compound, case, method, remark, result
clean TiN(100), "O atom (bonded to C, and to Ti of the surface) of intact adsorbed HCOOH, surface concentration Γ = 0.86 nm⁻²", RPBE ΔSCF on r²SCAN+rVV10 geometries, "not checked against measurements; at best metastable, as a reacted form is lower", "core-level O 1s binding-energy shift (relative to O bonded to C in gaseous HCOOH, after adding the adsorbate-free surface's work function) -3.70 eV"
non-crystalline In-Ga oxide of metal composition In:Ga = 2:1, "O atom (bonded to 2 In and 1 Ga; 2.06 Å from the defect) at an O vacancy holding two H (charge +2; as one H on metal and a hydroxyl; the missing O was bonded to 3 In and 1 Ga; nearest metals In at 2.1 Å, Ga at 2.1 Å, In at 2.4 Å, In at 2.6 Å and In at 3.3 Å)", r2SCAN meta-GGA, "not checked against measurements; a learned potential made the glass; without the cell's charged background, about 0.2 eV higher per unit of positive charge; with the core hole its sign may differ", initial-state O 1s binding-energy shift (relative to its element's mean in the defect-free film) 0.44 eV; initial-state O 1s binding-energy shift (relative to the same atom without the defect) 0.69 eV
CH3/Ru(10-11), slab area 0.93 × 10⁻¹⁴ cm² per cell, rev-vdW-DF2, -, mean adsorption energy per adsorbate (negative if bound) (10.8 per nm²) -1.88 eV
reaction NiCp2(g) + 3 SiH2Cl2(g) → NiSi(s) + 2 SiCl2(g) + 5 C2H2(g) + 2 H2(g) + 2 HCl(g), -, rev-vdW-DF2, "this method missed its lab check, putting depositions too far uphill", electronic reaction energy 12.77 eV; reaction free energy with each gas at 1 bar (200 °C) 7.09 eV; reaction free energy with each gas at 1 bar (300 °C) 6.03 eV; reaction free energy with each gas at 1 bar (400 °C) 4.97 eV
isolated neutral B–N atom pair, "vs. E_cm, classical scattering on the repulsive part of V(r), lowest state found", scalar-relativistic PBE0, not checked against measurements, momentum-transfer cross section (at 100 eV) 1.12 Å²; momentum-transfer cross section (at 300 eV) 0.501 Å²; momentum-transfer cross section (at 1000 eV) 0.174 Å²; momentum-transfer cross section (at 3000 eV) 0.0550 Å²
aluminum antimonide (AlSb), "Te-for-Sb substitution, defect charge +1, concentration 1e20 cm⁻³, carrier-phonon scattering not included", HSE06 (partly with r²SCAN force constants) + T-matrix and Boltzmann transport, the same calculation in r2SCAN missed its lab check on dopants that give free carriers; the defect's scattering is probably a little low, reduction of the lattice thermal conductivity at 300 K 15 %; added thermal resistivity at 300 K 2.5 m K/kW
SiI3N(C(CH3)(NCH(CH3)2))(CH(CH3)2) adsorbate on the Co/Si-terminated CoSi(100) slab, -, RPBE//rev-vdW-DF2, "the same calculation in rev-vdW-DF2 missed its lab check; an adsorbate has partly split; a lower, chelated state may have been missed", "adsorption energy (negative if bound) -0.17 eV; formation energy (against CH4(g), NH3(g), SiH4(g), HI(g) and H2(g)) 6.34 eV"
"In-Ga-Zn oxide (amorphous, 3:1:2 metal atomic ratio)", "O atom (bonded to 3 In; 3.13 Å from the defect) at an O vacancy holding two H (charge 0; as two H on metals; the missing O was bonded to 2 In, 1 Ga and 1 Zn; nearest metals In at 2.1 Å, In at 2.1 Å, Ga at 2.3 Å, Zn at 2.8 Å and Ga at 3.3 Å)", LAK on r²SCAN geometries, such values missed their lab check; a learned potential made the glass; includes a lasting rearrangement of the glass, quadrupole coupling C_Q of ¹⁷O 3.59 MHz